## a free-standing (101) film of 4 cation layers cut from polar orthorhombic (Pca21) ZrO2, polar axis c, bare
HSE06 on r2SCAN+rVV10 geometries results
remark: this method missed its lab check; the k-mesh can miss a band edge
ionization energy (IE) from the bulk VBM at the face with positive polarization charge: 6.51 eV
bulk-referenced ionization potential of the negatively polarized surface: 7.56 eV